Computed values

Mo(PF3)5(ads) → Mo(PF3)4(ads) + PF3(ads) on Si-terminated t-MoSi2(112) / rev-vdW-DF2 / molybdenum-phosphorus distance in the activated complex (bond being broken) 3.96 Å / transition-state imaginary-mode wavenumber with immobile slab atoms, sign dropped 26 cm^-1 / net QTAIM charge on the adsorbate in the transition state -0.40 e / ZPE correction to Ea,fwd -0.05 eV